First-principles data

Q: What does RPBE on rescaled r2SCAN geometries give for a free-standing (001) nanofilm (thickness 1.08 nm) of tetragonal zirconium trialuminide [I4/mmm] (D0₂₃, 7 layers, double-sided Al termination with the cleavage plane 2.14 Å above the next Al/Zr layer, 300 K, conduction along [110]) (remark: not checked against measurements)?
A: The ballistic conductance per width G/W at -0.2 eV relative to the Fermi level is 8.22 G₀/nm, the ballistic conductance per width G/W at -0.1 eV relative to the Fermi level is 8.42 G₀/nm, the ballistic conductance per width G/W at +0.1 eV relative to the Fermi level is 7.40 G₀/nm and the ballistic conductance per width G/W at +0.2 eV relative to the Fermi level is 7.47 G₀/nm.

Task: estimate the optB86b-vdW result for MoSSe bilayer halfway between AbA BcB and AbA CaC stacking, lower layer Se-Mo-S and upper layer S-Mo-Se from the bottom (layers pressed together at 4 GPa, registry given from bottom to top, anions as capital letters) (remark: not checked against measurements; sensitive to the choice of valence shells).
Answer: enthalpy relative to AbA BcB stacking 40.51 meV per unit cell and perpendicular distance between facing atomic planes of neighbouring layers 2.769 Å

Task: estimate the r2SCAN with HSE06 band edges result for Y_Ga in cubic GaAl₃P₄ [P-43m] (ordered alloy, under the most favorable growth conditions for the defect, Δμ_Y = -2.7 eV and Δμ_Ga = 0 eV relative to the elemental phases) (remark: not converged with the cell's size; the defect may not keep this charge in a larger cell; not checked against measurements).
Answer: defect formation energy of the +1 charge state for E_F at the valence band edge 2.65 eV

Task: estimate the r2SCAN+rVV10//rev-vdW-DF2 result for the conversion of adsorbed Ir(cod) and adsorbed O into adsorbed Ir(cyclo[CH₂CH₂CHCHCH₂CHCHCH]) and adsorbed OH on iridium(100) (cod: 1,5-cyclooctadiene) (remark: this method puts whole depositions too far uphill).
Answer: energy of reaction with all species adsorbed separately -0.21 eV

Task: estimate the harmonic transition-state theory on rev-vdW-DF2 result for the reaction Rh(acac)(cod)* → Rh(cod)* + acac* on Rh(211) precovered with 11.2 H per nm² (1.78 nm² cell, acac: acetylacetonate, cod: 1,5-cyclooctadiene) (remark: this method missed its lab check on clean surfaces' barriers; any barrier to entering the layer is left out; only an estimate, as no saddle converged; may be too fast, as any rise to the separated fragments isn't counted).
Answer: log₁₀ of the reaction probability per gas-surface collision at 300 °C, without blocking by the layer 0.0

Q: What does transition-state theory on HSE06-D3(BJ)//r2SCAN+rVV10 give for the reaction B-O-H* + TiCl4 → B-O-TiCl3* + HCl (next cycle's ligand exchange; following O-H* + BCl3 → O-BCl2* + HCl and then O-BCl2* + H2O → O-BCl(OH)* + HCl and then O-BCl(OH)* + H2O → O-B(OH)2* + HCl; the grafted B is bonded to one O of the surface) on α-cristobalite SiO₂(101) with a single-silanol density of 4.9 nm⁻² (lateral cell size 1.63 nm²) (remark: r2SCAN+rVV10 missed its lab check on barriers)?
A: The lg(k/s⁻¹) for passage over the barrier from the adsorbed state at 300 °C is 6.5 and the lg(k/s⁻¹) for passage over the barrier from the adsorbed state at 400 °C is 7.5.

Task: estimate the PBEsol ΔSCF on r2SCAN+rVV10 geometries result for a C atom (bonded to 3 H and Si; one of 3 alike) of intact adsorbed SiMe3(OMe) on clean m-HfO₂(-111) (coverage 0.76 × 10¹⁴ cm⁻²) (remark: not checked against measurements).
Answer: ΔE_B(C 1s) relative to C bonded to 3 H and Si in the free SiMe3(OMe) molecule 0.33 eV

Q: What does HSE06 on r2SCAN geometries give for an O atom (bonded to 3 In; 2.64 Å from the defect) at interstitial H (charge -1; as a hydroxyl; nearest metals In at 2.6 Å, In at 2.7 Å, In at 2.8 Å, In at 3.5 Å and In at 3.6 Å) in non-crystalline In₂O₃ (remark: such values missed their lab check; a learned potential made the glass; the structure isn't a minimum in HSE06; it may ionize in a larger cell; metals trap two of the electrons, and in HSE06 such forms are almost never as stable as charge +1; includes a lasting rearrangement of the glass)?
A: The oxygen-17 quadrupolar coupling C_Q is 4.63 MHz.

Q: What does r2SCAN give for vacancy-mediated platinum diffusion in hexagonal niobium mononitride [P-6m2] (on the N sublattice, in a pair with one N vacancy)?
A: The QTAIM charge of Pt in the ground-state configuration is -1.37 e, the Pt magnetic moment in the lowest-energy configuration is 0 μB, the relaxation volume in the lowest-energy state is 18.3 Å3, the shortest Pt–Nb interatomic distance in the most stable configuration is 2.36 Å and the shortest Pt–N interatomic distance in the most stable configuration is 3.05 Å.

Q: What does r2SCAN give for an In atom (bonded to 5 O; to 6 O without the defect; 1.78 Å from the defect) at an O vacancy (charge +2; the missing O was bonded to 3 In; nearest metals In at 1.8 Å, In at 2.1 Å, In at 2.5 Å, In at 3.3 Å and Ga at 3.3 Å) in amorphous InGaO_x (In/Ga = 2/1) (remark: such values missed their lab check, which had only other elements; a learned potential made the glass; includes a lasting rearrangement of the glass)?
A: The ¹¹⁵In NMR quadrupolar coupling parameter C_Q is 117 MHz and the EFG tensor asymmetry is 0.74.

Task: estimate the G0W0@ωB97X-D3(BJ)//ωB97X-D3(BJ) result for gaseous Si(OH)2(OMe)2 (name: dihydroxydimethoxysilane).
Answer: binding energy of occupied level 1, counted from the highest, with levels of like energy grouped 11.2 eV, binding energy of occupied level 2, counted from the highest, with levels of like energy grouped 11.9 eV, binding energy of occupied level 3, counted from the highest, with levels of like energy grouped 12.8 eV, binding energy of occupied level 4, counted from the highest, with levels of like energy grouped 13.6 eV, binding energy of occupied level 5, counted from the highest, with levels of like energy grouped 13.9 eV and binding energy of occupied level 6, counted from the highest, with levels of like energy grouped 15.2 eV

Task: estimate the r2SCAN result for an O atom (bonded to 1 Ga and 2 Zn; 3.30 Å from the defect) at an O vacancy (charge 0; the missing O was bonded to 1 Ga and 3 Zn; nearest metals Zn at 1.5 Å, Ga at 1.6 Å, Zn at 2.0 Å, Zn at 2.7 Å and Zn at 3.5 Å) in non-crystalline In–Ga–Zn oxide with [In]:[Ga]:[Zn] = 1:3:6 (remark: such values missed their lab check; a learned potential made the glass).
Answer: oxygen-17 quadrupolar coupling C_Q 4.19 MHz and EFG tensor asymmetry 0.49